trivalent silicon defect bonded to three oxygen atoms near the SiO2/Si(110) interface in model 2, 3.5 angstroms inside the SiO2 (amorphous) from interface 1 | HSE06 (remark: one site in one model; this method missed its lab check) | isotropic Si-29 hyperfine coupling of the atom with the most spin (charge state 0): -1208.7 MHz
interstitial C near the interface of SiO2 on 4H-SiC(1-100), 0.9 Å into the 4H-SiC from interface 1, bonded to 3 C at charge +2, bonded to 3 C + 1 Si at charge -4 | HSE06 (remark: one site in one model; the defect moves or rebonds away from this site; this method missed its lab check) | isotropic Si-29 hyperfine coupling of the atom with the most spin (charge state +1): -995.3 MHz